crystal & symmetry & case & theory & remark & (+1/0) donor level above the valence band [eV] & (+1/0) donor level below the conduction band [eV] \\
\hline
tetragonal RbNaS & P4/nmm, #129 & Ca atom occupying a Na lattice site & HSE06 & further charges may be stable & 3.39 & 0.08 \\